Relaxed structures from a DFT study of the reaction AlCl3* → AlCl2* + Cl* on Al/Sc-terminated Al3Sc(111) precovered with 2.5 (MeCp) per nm²

They can include metastable forms and reference structures, such as a clean host or a free molecule. Learned potentials proposed many of the starting structures, and made any amorphous part.

A slab (Al84C30H35Sc28), relaxed in rev-vdW-DF2 with the first 56 atoms held:
177
Lattice="15.3199 0 0 -7.66 13.2674 0 0 0 25" pbc="T T F"
Sc 0 0 6
Al 7.66 0 6
Al 2.736 0.948 6
Al 10.396 0.948 6
Sc 5.471 1.895 6
Al 13.131 1.895 6
Al 0.547 2.843 6
Al 8.207 2.843 6
Al 3.283 3.791 6
Sc 10.943 3.791 6
Al -1.641 4.738 6
Al 6.019 4.738 6
Sc 1.094 5.686 6
Al 8.754 5.686 6
Al -3.83 6.634 6
Al 3.83 6.634 6
Al -1.094 7.581 6
Sc 6.566 7.581 6
Al 1.641 8.529 6
Al 9.301 8.529 6
Sc -3.283 9.477 6
Al 4.377 9.477 6
Al -0.547 10.424 6
Al 7.113 10.424 6
Al -5.471 11.372 6
Sc 2.189 11.372 6
Al -2.736 12.32 6
Al 4.924 12.32 6
Al 6.019 0.316 8.364
Al 13.678 0.316 8.364
Al 1.094 1.264 8.364
Sc 8.754 1.264 8.364
Al 3.83 2.211 8.364
Al 11.49 2.211 8.364
Sc -1.094 3.159 8.364
Al 6.566 3.159 8.364
Al 1.641 4.107 8.364
Al 9.301 4.107 8.364
Sc 4.377 5.054 8.364
Al 12.037 5.054 8.364
Al -0.547 6.002 8.364
Al 7.113 6.002 8.364
Al 2.189 6.95 8.364
Sc 9.848 6.95 8.364
Al -2.736 7.897 8.364
Al 4.924 7.897 8.364
Sc 0 8.845 8.364
Al 7.66 8.845 8.364
Al -4.924 9.793 8.364
Al 2.736 9.793 8.364
Al -2.189 10.74 8.364
Sc 5.471 10.74 8.364
Al 0.547 11.688 8.364
Al 8.207 11.688 8.364
Sc -4.377 12.636 8.364
Al 3.283 12.636 8.364
Sc 12.016 0.625 10.724
Al -0.586 1.601 10.728
Sc 2.161 2.536 10.702
Sc 7.671 4.433 10.69
Sc -2.196 6.321 10.704
Sc 3.304 8.207 10.737
Sc 8.778 10.143 10.72
Sc -1.079 11.993 10.692
Al -5.968 12.982 10.742
Al 4.389 0.683 10.798
Al 4.936 3.447 10.782
Al 12.546 3.46 10.792
Al 0.006 4.445 10.807
Al 2.72 5.35 10.813
Al 10.401 5.354 10.808
Al 0.56 7.259 10.848
Al 8.182 7.293 10.779
Al -4.368 8.252 10.794
Al -1.645 9.167 10.819
Al 6.033 9.159 10.825
Al 1.077 10.066 10.767
Al -3.8 11.093 10.843
Al 3.858 11.059 10.753
Al 6.535 11.981 10.757
Al 1.606 13.008 10.776
Al 7.08 1.579 10.851
Al 9.827 2.532 10.854
Al 5.485 6.303 10.855
Sc -0.009 0.018 13.022
Al 0.464 2.763 13.049
Al -1.661 4.663 13.009
Al 8.755 5.772 13.009
Al 11.444 6.71 13.036
Sc 2.182 11.391 13.049
Al 3.423 3.706 13.106
Al 5.994 4.582 13.115
Al 3.791 6.507 13.067
Al -1.071 7.635 13.126
Al 9.281 8.487 13.065
Al 4.361 9.61 13.138
Al -0.474 10.412 13.105
Al 7.101 10.512 13.145
Al -5.477 11.53 13.102
Al -2.7 12.554 13.087
Al 10.315 0.921 13.16
Al 13.164 1.89 13.17
Al 8.088 2.77 13.18
Al 1.64 8.555 13.216
Al 7.626 0.02 13.279
Al 2.76 0.979 13.263
Al 4.913 12.34 13.295
Sc -3.305 9.557 13.543
Sc 10.901 3.824 13.592
Sc 1.057 5.603 13.632
Sc 6.51 7.619 13.574
Sc 5.449 1.907 14.463
H 1.367 2.958 15.493
C 1.163 4.024 15.577
H -1.056 4.056 15.577
C -0.128 4.611 15.637
H 4.375 6.311 15.592
C 5.278 6.91 15.624
C -4.289 10.643 15.586
H -5.056 11.417 15.609
C 11.828 4.759 15.74
C 10.472 5.168 15.687
H 10.12 6.195 15.652
C 5.332 8.329 15.733
C -4.501 9.247 15.741
C -2.883 10.869 15.66
H -2.393 11.837 15.673
C 9.661 4.008 15.8
H -2.634 5.425 15.759
H 6.897 5.369 15.792
C 6.603 6.414 15.752
H -0.286 8.677 15.796
H 9.852 8.764 15.821
H 4.474 8.998 15.802
H 9.162 1.184 15.934
C 11.848 3.346 15.911
H 8.577 3.998 15.856
C 2.108 5.041 15.89
C -3.236 8.622 15.906
C -2.231 9.631 15.898
C 10.512 2.876 15.973
H 3.169 4.87 16.043
C 0.029 5.982 15.957
C 7.46 7.527 15.952
H 2.043 8.348 16.04
C 6.683 8.716 15.961
H 12.725 2.722 16.076
C 1.416 6.253 16.145
H -3.077 7.571 16.136
H 8.13 10.335 16.082
H 6.433 10.857 16.099
H 10.869 0.759 16.194
H -0.779 6.682 16.154
H 8.515 7.457 16.194
H -0.237 10.398 16.172
C -0.81 9.476 16.336
H -0.16 12.718 16.257
C 10.095 1.51 16.416
C 7.124 10.068 16.433
C 4.138 2.264 16.532
H 3.091 2.537 16.478
C 4.637 0.941 16.642
C 5.24 3.151 16.586
H 5.197 4.236 16.58
H 4.025 0.043 16.685
C 6.417 2.368 16.731
C 2.002 7.498 16.744
C 6.05 0.998 16.792
H 7.425 2.746 16.878
H 3.022 7.314 17.104
C -0.692 13.127 17.135
H -0.774 9.239 17.414
H 9.93 1.506 17.508
H 7.145 10.085 17.537
H 1.4 7.822 17.607
H -1.25 12.304 17.601
H 7.734 0.191 17.851
